{"compound": "monoclinic HfZrO4 (HZO)", "space_group": "P21, monoclinic", "system": "B_{Zr}, ordered alloy phase, chemical potential of boron set to 0 eV and of zirconium to 0 eV, measured from their elemental values", "method": "r²SCAN with HSE06 band edges", "remark": "not checked against measurements", "formation energy (charge +3, Fermi level at VBM) [eV]": 4.62, "formation energy (charge +2, Fermi level at VBM) [eV]": 5.54, "formation energy (charge +1, Fermi level at VBM) [eV]": 6.70, "formation energy (charge -1, Fermi level at VBM) [eV]": 8.43, "formation energy with the Fermi level at midgap [eV]": 5.58}
{"compound": "2H-tungsten disulfide", "space_group": "P63/mmc, hexagonal", "system": "Bi_{W}, chemical potentials referenced to the elemental phases", "method": "HSE06", "remark": "a lower state may be missing; a hybrid suits this metal reservoir poorly; not checked against measurements", "formation energy (charge 0, Fermi level at VBM) [eV]": 6.76}
{"compound": "In3AlAs4", "space_group": "P-43m", "system": "Mg on In's site, an ordered alloy, in the growth that favours it most, with chemical potentials relative to the elements of -1.26 eV for Mg and -0.66 eV for In", "method": "r²SCAN+rVV10 with HSE06 band edges", "remark": "not checked against measurements", "formation energy (charge -1, Fermi level at VBM) [eV]": 1.00, "formation energy with the Fermi level at midgap [eV]": 0.49}
{"compound": "ferroelectric lithium tantalate", "space_group": "R3c, rhombohedral", "system": "Ru_{Li}, best-case growth conditions for incorporation, μ_Ru = 0 eV and μ_Li = -2.96 eV with the elemental standard states as zero", "method": "r²SCAN with HSE06 band edges", "remark": "not checked against measurements", "formation energy (charge +3, Fermi level at VBM) [eV]": -7.59, "formation energy (charge +2, Fermi level at VBM) [eV]": -5.01, "formation energy (charge +1, Fermi level at VBM) [eV]": -2.02, "formation energy (charge -1, Fermi level at VBM) [eV]": 7.33, "formation energy with the Fermi level at midgap [eV]": 0.43}